Formula & Space group & System & Method & Result \\
\hline
Hf2Zr2C3 & P-1 & neutral Zr vacancy, 28-atom cell, from the pure elements & r2SCAN+rVV10 & energy of formation 5.80 eV \\
Mg$_{4}$Pd$_{5}$Cu & P4/mmm & - & vdW-DF2 & electronic density of states near the Fermi level (within about 0.4 eV) 0.327 states/eV per atom \\